Simulation summary

r2SCAN gives Pt7Ni4Co [P-1] a resistivity times mean free path along worst axis of 11.6 ×10⁻¹⁶ Ω m² and a spin polarisation of current of 27 %.
r2SCAN+rVV10 gives C24H44N2O4 [P-1] a volume of 8 Å³ per atom.
r2SCAN gives Nb2Ba3O7 [I4/mmm] an absorption of a small sphere in water (400 to 700 nm) of 4.3 μm²/μm³ and an absorption of a small sphere in water (700 to 1350 nm) of 40 μm²/μm³.
r2SCAN predicts that CrIrPd2 [P4/mmm] has an interband ε2 (3 eV) of 14 and an interband ε2 (5 eV) of 6.9.